First-principles data

formula; space group; case; method; remark; result
SrZnPF; P4/nmm; oxygen on the phosphorus site; r2SCAN with HSE06 band edges; further charges may be stable; "trap level Et − Ev (+/-) 1.30 eV; trap depth Ec − Et (+/-) 0.41 eV"
alumotantite (aluminum tantalate); -; nitrogen on the oxygen site, site 8d at 0.23 0.19 0.08; HSE06; -; "trap level Et − Ev (3+/2+) 0.97 eV; trap depth Ec − Et (3+/2+) 3.98 eV; trap level Et − Ev (0/-) 2.13 eV; trap depth Ec − Et (0/-) 2.83 eV"
AgAlTe2; I-42d; I on Te's site; HSE06; -; "trap level Et − Ev (+/0) 1.73 eV; trap depth Ec − Et (+/0) 0.39 eV; trap level Et − Ev (0/-) 1.73 eV; trap depth Ec − Et (0/-) 0.38 eV"
Sr3ZnPtO6; R-3c; platinum on the zinc site; r2SCAN with HSE06 band edges; -; "trap level Et − Ev (2+/+) 0.54 eV; trap depth Ec − Et (2+/+) 3.86 eV; trap level Et − Ev (+/0) 0.85 eV; trap depth Ec − Et (+/0) 3.54 eV; trap level Et − Ev (0/-) 3.31 eV; trap depth Ec − Et (0/-) 1.08 eV"
BaAgAs; P63/mmc; lanthanum on the barium site; r2SCAN+rVV10 with HSE06 band edges; -; "trap level Et − Ev (+/0) 0.69 eV; trap depth Ec − Et (+/0) 0.00 eV"
orthorhombic perovskite SZO; Pnma; strontium on the zirconium site; HSE06; -; "trap level Et − Ev (4+/3+) 0.64 eV; trap depth Ec − Et (4+/3+) 4.67 eV"
ordered Mg0.25Cd0.75S; P-43m; cadmium on the sulfur site; DD-RSH-CAM; -; "trap level Et − Ev (2+/+) 2.51 eV; trap depth Ec − Et (2+/+) 0.87 eV; trap level Et − Ev (+/0) 2.60 eV; trap depth Ec − Et (+/0) 0.79 eV"
polar orthorhombic zirconium dioxide; -; chromium on the zirconium site; HSE06; -; "trap level Et − Ev (-/2-) 4.18 eV; trap depth Ec − Et (-/2-) 1.32 eV"
tristrontium tungstate; R-3; tungsten on the strontium site; HSE06; -; "trap level Et − Ev (4+/3+) 2.71 eV; trap depth Ec − Et (4+/3+) 2.02 eV; trap level Et − Ev (3+/2+) 4.31 eV; trap depth Ec − Et (3+/2+) 0.43 eV"
4H-silicon carbide; -; scandium on the silicon site next to the silicon vacancy; HSE06; "Sc_Si–v_Si(-3) can rearrange into a lower defect; Sc_Si–v_Si(-4) may not be converged; Sc_Si–v_Si can rearrange into a lower defect"; "trap level Et − Ev (3-/4-) 2.96 eV; trap depth Ec − Et (3-/4-) 0.18 eV"
orthorhombic bismuth(III) selenide; Pnma; selenium vacancy, site 4c at 0.22 0.25 0.3; DD-RSH-CAM; further charges may be stable; "trap level Et − Ev (2+/0) 1.25 eV; trap depth Ec − Et (2+/0) 0.22 eV"
cadmium telluride; -; gallium on the cadmium site next to gallium on the cadmium site; HSE06; -; "trap level Et − Ev (2+/0) 1.33 eV; trap depth Ec − Et (2+/0) 0.18 eV"
tin(IV) fluoride; I4/mmm; oxygen on the fluorine site, site 4c at 0 0.5 0; DD-RSH-CAM; -; "trap level Et − Ev (0/-) 6.64 eV; trap depth Ec − Et (0/-) 2.90 eV"
Cd3BeS4; I-42m; beryllium vacancy; HSE06; -; "trap level Et − Ev (4+/2+) 0.00 eV; trap depth Ec − Et (4+/2+) 2.70 eV; trap level Et − Ev (2+/0) 0.69 eV; trap depth Ec − Et (2+/0) 2.01 eV; trap level Et − Ev (0/2-) 1.30 eV; trap depth Ec − Et (0/2-) 1.40 eV"
vanadium(V) oxide; C2/m; chlorine on the oxygen site, site 4i at 0.15 0 0.48; HSE06; further charges may be stable; "trap level Et − Ev (+/0) 2.37 eV; trap depth Ec − Et (+/0) 0.77 eV"
ordered Mg0.2Cd0.8Se; I-4; cadmium vacancy; HSE06; further charges may be stable; "trap level Et − Ev (2+/0) 0.71 eV; trap depth Ec − Et (2+/0) 1.23 eV; trap level Et − Ev (0/2-) 0.93 eV; trap depth Ec − Et (0/2-) 1.01 eV"
devitrite (Na2Ca3Si6O16); -; calcium vacancy, site 2i at 0.47 0.62 0.62; r2SCAN with HSE06 band edges; -; "trap level Et − Ev (2+/+) 0.60 eV; trap depth Ec − Et (2+/+) 5.48 eV; trap level Et − Ev (+/0) 0.67 eV; trap depth Ec − Et (+/0) 5.42 eV; trap level Et − Ev (-/2-) 2.54 eV; trap depth Ec − Et (-/2-) 3.54 eV"
Sr3Ge2B6O16; P-1; Al on Ge's site; r2SCAN with HSE06 band edges; further charges may be stable; "trap level Et − Ev (0/-) 1.67 eV; trap depth Ec − Et (0/-) 4.94 eV"
GaAl3P4; P-43m; Ga vacancy; HSE06; -; "trap level Et − Ev (3+/+) 0.71 eV; trap depth Ec − Et (3+/+) 1.61 eV; trap level Et − Ev (+/-) 1.18 eV; trap depth Ec − Et (+/-) 1.13 eV; trap level Et − Ev (-/2-) 1.25 eV; trap depth Ec − Et (-/2-) 1.06 eV"
BiCdS2Br; C2/m; bromine vacancy; DD-RSH-CAM; further charges may be stable; "trap level Et − Ev (+/-) 2.49 eV; trap depth Ec − Et (+/-) 0.38 eV"
silver zinc phosphate; P21/c; native silver interstitial; HSE06; -; "trap level Et − Ev (+/0) 3.00 eV; trap depth Ec − Et (+/0) 0.59 eV; trap level Et − Ev (0/-) 3.05 eV; trap depth Ec − Et (0/-) 0.54 eV"
scandium tellurate; P42/mnm; scandium on the tellurium site; r2SCAN with HSE06 band edges; -; "trap level Et − Ev (2-/3-) 1.39 eV; trap depth Ec − Et (2-/3-) 2.96 eV"
BeSnAsP; I212121; phosphorus vacancy; HSE06; -; "trap level Et − Ev (+/0) 0.56 eV; trap depth Ec − Et (+/0) 0.82 eV; trap level Et − Ev (0/-) 0.87 eV; trap depth Ec − Et (0/-) 0.51 eV"
ordered Hf0.5Zr0.5O2; Pc; scandium on the hafnium site next to yttrium on the hafnium site, an ordered alloy; r2SCAN; the host may rearrange around Sc_Hf–Y_Hf(+1); trap level Et − Ev (+/0) -0.07 eV